DFT results

single H trapped at an O vacancy in amorphous In–Ga–O with an In:Ga cation ratio of 2:1, mean over sites / HSE06 (relaxed in HSE06) + transition-state theory with r²SCAN prefactors (remark: a learned potential made the glass; not checked against measurements; in r2SCAN it would probably ionise first at some sites) / log10(rate/s⁻¹) at T = 100 °C, metal-bound H hopping to another metal by the lowest-barrier path, charge +1 -9.4 / log10(rate/s⁻¹) at T = 250 °C, metal-bound H hopping to another metal by the lowest-barrier path, charge +1 -2.9 / log10(rate/s⁻¹) at T = 400 °C, metal-bound H hopping to another metal by the lowest-barrier path, charge +1 0.7
V_O in a-InGaZnO4 (cooling rate 3 K/ps), mean over sites / HSE06 + transition-state theory with r²SCAN prefactors (remark: a learned potential made the glass; not checked against measurements) / base-10 logarithm of the transition-state-theory rate (per second) for the lowest-barrier vacancy hop, q = +2, 100 °C 3.0 / base-10 logarithm of the transition-state-theory rate (per second) for the lowest-barrier vacancy hop, q = +2, 250 °C 5.9
hydrogen interstitial (H_i) in a-In-Ga-Sn-O with In:Ga:Sn = 1:1:1, mean over sites / HISS + transition-state theory with r²SCAN prefactors (remark: a learned potential made the glass; not checked against measurements; in r2SCAN it would probably ionise first at some sites; a larger cell would probably lower r2SCAN's barrier at some sites) / lg(k/s⁻¹) at 100 °C of the lowest-barrier reaction turning metal-bound H into hydroxyl, q = -1 -2.5 / lg(k/s⁻¹) at 250 °C of the lowest-barrier reaction turning metal-bound H into hydroxyl, q = -1 2.1 / lg(k/s⁻¹) at 400 °C of the lowest-barrier reaction turning metal-bound H into hydroxyl, q = -1 4.7
interstitial F in amorphous In-Ga oxide (In:Ga = 1:5), mean over sites / r²SCAN + transition-state theory (remark: a learned potential made the glass; not checked against measurements; a lower hop is often missed; one hop doesn't show how mobile it is) / log10 of the lowest-barrier hop rate per second, charge -1, F moving to another site, at 100 °C 0.4 / log10 of the lowest-barrier hop rate per second, charge -1, F moving to another site, at 250 °C 4.0 / log10 of the lowest-barrier hop rate per second, charge -1, F moving to another site, at 400 °C 6.0
O interstitial in an amorphous In-Ga mixed oxide (In:Ga = 1:2 by moles of metal), mean over sites / HSE06 (relaxed in HSE06) + transition-state theory with r²SCAN prefactors (remark: a learned potential made the glass; not checked against measurements; it may sooner change its charge at most sites; a lower hop is often missed) / log10 Γ for the lowest-barrier hop of the O–O bond onto a different pair of O, Γ in s⁻¹, q = 0, 100 °C -6.8 / log10 Γ for the lowest-barrier hop of the O–O bond onto a different pair of O, Γ in s⁻¹, q = 0, 250 °C -1.1 / log10 Γ for the lowest-barrier hop of the O–O bond onto a different pair of O, Γ in s⁻¹, q = 0, 400 °C 2.1
an O vacancy in amorphous In-Ga-Zn oxide (In:Ga:Zn = 5:1:3), mean over sites / HSE06 + transition-state theory with r²SCAN prefactors (remark: a learned potential made the glass; not checked against measurements; leaves out hops that are too fast for the theory, which lowers the mean) / base-10 logarithm of the transition-state-theory rate (per second) for the lowest-barrier vacancy hop, q = +2, 100 °C 3.2
an O vacancy holding one H in amorphous In-Sn-Zn oxide (In:Sn:Zn = 3:1:2), mean over sites / DD-PBE0 + transition-state theory with r²SCAN prefactors (remark: a learned potential made the glass; not checked against measurements; only 6 of 12 sites gave a value; in r2SCAN it would probably ionise first at some sites) / log10(rate/s⁻¹) at T = 100 °C, metal-bound H hopping to another metal by the lowest-barrier path, charge +1 -4.2 / log10(rate/s⁻¹) at T = 250 °C, metal-bound H hopping to another metal by the lowest-barrier path, charge +1 0.8 / log10(rate/s⁻¹) at T = 400 °C, metal-bound H hopping to another metal by the lowest-barrier path, charge +1 3.5
Cl interstitial in an amorphous In-Zn mixed oxide (In:Zn = 1:5 by moles of metal), mean over sites / r²SCAN + transition-state theory (remark: a learned potential made the glass; not checked against measurements; a lower hop is often missed; one hop doesn't show how mobile it is) / log10 of the lowest-barrier hop rate per second, charge -1, Cl moving to another site, at 100 °C -4.4 / log10 of the lowest-barrier hop rate per second, charge -1, Cl moving to another site, at 250 °C 0.6 / log10 of the lowest-barrier hop rate per second, charge -1, Cl moving to another site, at 400 °C 3.4
an O vacancy holding two H in amorphous In-Ga-Zn oxide (In:Ga:Zn = 1:3:6), mean over sites / HSE06 + transition-state theory with r²SCAN prefactors (remark: a learned potential made the glass; not checked against measurements; a larger cell would probably lower r2SCAN's barrier at some sites) / log10 of the lowest-barrier hop rate per second, two H on metals → H2, charge 0, 100 °C -2.5 / log10 of the lowest-barrier hop rate per second, two H on metals → H2, charge 0, 250 °C 2.0 / log10 of the lowest-barrier hop rate per second, two H on metals → H2, charge 0, 400 °C 4.5
F on O's site in amorphous In-Zn oxide (In:Zn = 1:2), mean over sites / HSE06 + transition-state theory with r²SCAN prefactors (remark: a learned potential made the glass; not checked against measurements; a lower hop is often missed; one hop doesn't show how mobile it is) / log10 of the lowest-barrier hop rate per second, charge +1, F moving to another site, at 100 °C -2.9 / log10 of the lowest-barrier hop rate per second, charge +1, F moving to another site, at 250 °C 1.7 / log10 of the lowest-barrier hop rate per second, charge +1, F moving to another site, at 400 °C 4.2
interstitial H in amorphous In-Sn-Zn oxide (In:Sn:Zn = 4:1:1), mean over sites / r²SCAN + transition-state theory (remark: a learned potential made the glass; not checked against measurements; leaves out hops that are too fast for the theory, which lowers the mean) / log10(rate/s⁻¹) at T = 400 °C, Grotthuss-type proton hop from O to O with the lowest barrier, charge +1 9.1
oxygen interstitial (O_i) in a-In-Ga-Zn-O with In:Ga:Zn = 10:1:1, mean over sites / HSE06 + transition-state theory with r²SCAN prefactors (remark: a learned potential made the glass; not checked against measurements; it may sooner change its charge at most sites; a lower hop is often missed) / log₁₀ of the minimum-barrier hop rate (per s) of the spare O²⁻ ion, charge -2, at 100 °C 0.5 / log₁₀ of the minimum-barrier hop rate (per s) of the spare O²⁻ ion, charge -2, at 250 °C 4.1 / log₁₀ of the minimum-barrier hop rate (per s) of the spare O²⁻ ion, charge -2, at 400 °C 6.1
H2 molecule at an interstitial site in amorphous InGaZnO with an In:Ga:Zn ratio of 1:4:1, mean over sites beside voids / HSE06 (relaxed in HSE06) + transition-state theory with r²SCAN prefactors (remark: a learned potential made the glass; not checked against measurements) / log10 rate of the lowest-barrier H2 diffusion hop, in s⁻¹, charge state 0, T = 100 °C -2.5 / log10 rate of the lowest-barrier H2 diffusion hop, in s⁻¹, charge state 0, T = 250 °C 1.8 / log10 rate of the lowest-barrier H2 diffusion hop, in s⁻¹, charge state 0, T = 400 °C 4.2
H interstitial in an amorphous In-Sb mixed oxide (In:Sb = 5:1 by moles of metal), mean over sites / HSE06 (relaxed in HSE06) + transition-state theory with r²SCAN prefactors (remark: a learned potential made the glass; not checked against measurements; only 4 of 12 sites gave a value; a larger cell would probably lower r2SCAN's barrier at most sites) / lg(k/s⁻¹) at 100 °C of the lowest-barrier reaction turning metal-bound H into hydroxyl, q = -1 4.4 / lg(k/s⁻¹) at 250 °C of the lowest-barrier reaction turning metal-bound H into hydroxyl, q = -1 6.9 / lg(k/s⁻¹) at 400 °C of the lowest-barrier reaction turning metal-bound H into hydroxyl, q = -1 8.3
substitutional Cl at the O site in a-InGaZnO with In:Ga:Zn = 2:1:1, mean over sites / DD-PBE0 + transition-state theory with r²SCAN prefactors (remark: a learned potential made the glass; not checked against measurements; a lower hop is often missed; one hop doesn't show how mobile it is) / log10 of the lowest-barrier hop rate per second, charge +1, Cl moving to another site, at 100 °C -10.8 / log10 of the lowest-barrier hop rate per second, charge +1, Cl moving to another site, at 250 °C -4.0 / log10 of the lowest-barrier hop rate per second, charge +1, Cl moving to another site, at 400 °C -0.3
single H trapped at an O vacancy in amorphous In–Ga–O with an In:Ga cation ratio of 1:1, mean over sites / r²SCAN + transition-state theory (remark: a learned potential made the glass; not checked against measurements; in r2SCAN it would probably ionise first at some sites) / log10(rate/s⁻¹) at T = 100 °C, metal-bound H hopping to another metal by the lowest-barrier path, charge +1 -6.8 / log10(rate/s⁻¹) at T = 250 °C, metal-bound H hopping to another metal by the lowest-barrier path, charge +1 -1.0
substitutional F at the O site in a-InGaZnO with In:Ga:Zn = 1:3:2, mean over sites / DD-PBE0 + transition-state theory with r²SCAN prefactors (remark: a learned potential made the glass; not checked against measurements; a lower hop is often missed; one hop doesn't show how mobile it is) / log10 of the lowest-barrier hop rate per second, charge +1, F moving to another site, at 100 °C -9.6 / log10 of the lowest-barrier hop rate per second, charge +1, F moving to another site, at 250 °C -3.2 / log10 of the lowest-barrier hop rate per second, charge +1, F moving to another site, at 400 °C 0.3
O_i in a-In2O3, mean over sites / HSE06 (relaxed in HSE06) + transition-state theory with r²SCAN prefactors (remark: a learned potential made the glass; not checked against measurements; it may sooner change its charge at most sites; a lower hop is often missed) / log10 Γ for the lowest-barrier hop of the O–O bond onto a different pair of O, Γ in s⁻¹, q = 0, 100 °C -5.2 / log10 Γ for the lowest-barrier hop of the O–O bond onto a different pair of O, Γ in s⁻¹, q = 0, 250 °C 0.0 / log10 Γ for the lowest-barrier hop of the O–O bond onto a different pair of O, Γ in s⁻¹, q = 0, 400 °C 2.9
hydrogen interstitial (H_i) in a-In-Al-Zn-O with In:Al:Zn = 3:1:2, mean over sites / r²SCAN + transition-state theory (remark: a learned potential made the glass; not checked against measurements; leaves out hops that are too fast for the theory, which lowers the mean) / log10(rate/s⁻¹) at T = 100 °C, Grotthuss-type proton hop from O to O with the lowest barrier, charge +1 4.5 / log10(rate/s⁻¹) at T = 250 °C, Grotthuss-type proton hop from O to O with the lowest barrier, charge +1 6.9 / log10(rate/s⁻¹) at T = 400 °C, Grotthuss-type proton hop from O to O with the lowest barrier, charge +1 8.3
an O vacancy in amorphous In-Zn oxide (In:Zn = 5:1), mean over sites / DD-PBE0 + transition-state theory with r²SCAN prefactors (remark: a learned potential made the glass; not checked against measurements; leaves out hops that are too fast for the theory, which lowers the mean) / base-10 logarithm of the transition-state-theory rate (per second) for the lowest-barrier vacancy hop, q = +2, 250 °C 7.4 / base-10 logarithm of the transition-state-theory rate (per second) for the lowest-barrier vacancy hop, q = +2, 400 °C 8.6
one H atom captured in an O vacancy in a-InSiZnO_x (In:Si:Zn = 3:1:2), mean over sites / HSE06 + transition-state theory with r²SCAN prefactors (remark: a learned potential made the glass; not checked against measurements) / log10(rate/s⁻¹) at T = 100 °C, metal-bound H hopping to another metal by the lowest-barrier path, charge +1 -5.9 / log10(rate/s⁻¹) at T = 250 °C, metal-bound H hopping to another metal by the lowest-barrier path, charge +1 -0.5 / log10(rate/s⁻¹) at T = 400 °C, metal-bound H hopping to another metal by the lowest-barrier path, charge +1 2.4
oxygen interstitial (O_i) in a-In-Ga-Zn-O with In:Ga:Zn = 4:1:1, mean over sites / DD-PBE0 + transition-state theory with r²SCAN prefactors (remark: a learned potential made the glass; not checked against measurements; it may sooner change its charge at most sites; a lower hop is often missed) / log₁₀ of the minimum-barrier hop rate (per s) of the spare O²⁻ ion, charge -2, at 100 °C 0.3 / log₁₀ of the minimum-barrier hop rate (per s) of the spare O²⁻ ion, charge -2, at 250 °C 4.0 / log₁₀ of the minimum-barrier hop rate (per s) of the spare O²⁻ ion, charge -2, at 400 °C 6.1
single H trapped at an O vacancy in amorphous In–Si–O with an In:Si cation ratio of 5:1, mean over sites / DD-PBE0 + transition-state theory with r²SCAN prefactors (remark: a learned potential made the glass; not checked against measurements; in r2SCAN it would probably ionise first at some sites) / lg(k/s⁻¹) at 100 °C of the lowest-barrier reaction turning metal-bound H into hydroxyl, q = +1 -2.4 / lg(k/s⁻¹) at 250 °C of the lowest-barrier reaction turning metal-bound H into hydroxyl, q = +1 2.0 / lg(k/s⁻¹) at 400 °C of the lowest-barrier reaction turning metal-bound H into hydroxyl, q = +1 4.5
O2 molecule at an interstitial site in amorphous InGaZnO with an In:Ga:Zn ratio of 2:1:2, mean over sites beside voids / DD-PBE0 + transition-state theory with r²SCAN prefactors (remark: a learned potential made the glass; not checked against measurements; it may sooner change its charge at most sites; a lower hop is often missed; one hop doesn't show how mobile it is) / log10 rate of the lowest-barrier O2 diffusion hop, in s⁻¹, charge state 0, T = 100 °C -6.4 / log10 rate of the lowest-barrier O2 diffusion hop, in s⁻¹, charge state 0, T = 250 °C -1.2 / log10 rate of the lowest-barrier O2 diffusion hop, in s⁻¹, charge state 0, T = 400 °C 1.7
substitutional F at the O site in a-InGaZnO with In:Ga:Zn = 1:1:2, mean over sites / DD-PBE0 + transition-state theory with r²SCAN prefactors (remark: a learned potential made the glass; not checked against measurements; a lower hop is often missed; one hop doesn't show how mobile it is) / log10 of the lowest-barrier hop rate per second, charge +1, F moving to another site, at 100 °C -9.2 / log10 of the lowest-barrier hop rate per second, charge +1, F moving to another site, at 250 °C -2.8 / log10 of the lowest-barrier hop rate per second, charge +1, F moving to another site, at 400 °C 0.8
single H trapped at an O vacancy in amorphous In–Sn–O with an In:Sn cation ratio of 1:1, mean over sites / HSE06 (relaxed in HSE06) + transition-state theory with r²SCAN prefactors (remark: a learned potential made the glass; not checked against measurements) / lg(k/s⁻¹) at 100 °C of the lowest-barrier reaction turning metal-bound H into hydroxyl, q = +1 3.0 / lg(k/s⁻¹) at 250 °C of the lowest-barrier reaction turning metal-bound H into hydroxyl, q = +1 5.9 / lg(k/s⁻¹) at 400 °C of the lowest-barrier reaction turning metal-bound H into hydroxyl, q = +1 7.6
oxygen interstitial (O_i) in a-In-Ga-Zn-O with In:Ga:Zn = 5:1:6, mean over sites / DD-PBE0 + transition-state theory with r²SCAN prefactors (remark: a learned potential made the glass; not checked against measurements; it may sooner change its charge at some sites; a lower hop is often missed) / log₁₀ of the minimum-barrier hop rate (per s) of the spare O²⁻ ion, charge -2, at 100 °C 2.5 / log₁₀ of the minimum-barrier hop rate (per s) of the spare O²⁻ ion, charge -2, at 250 °C 5.4 / log₁₀ of the minimum-barrier hop rate (per s) of the spare O²⁻ ion, charge -2, at 400 °C 7.0
hydrogen interstitial (H_i) in a-In-W-Zn-O with In:W:Zn = 3:1:2, mean over sites / HSE06 (relaxed in HSE06) + transition-state theory with r²SCAN prefactors (remark: a learned potential made the glass; not checked against measurements) / lg(k/s⁻¹) at 100 °C of the lowest-barrier reaction turning metal-bound H into hydroxyl, q = -1 0.8 / lg(k/s⁻¹) at 250 °C of the lowest-barrier reaction turning metal-bound H into hydroxyl, q = -1 4.3 / lg(k/s⁻¹) at 400 °C of the lowest-barrier reaction turning metal-bound H into hydroxyl, q = -1 6.2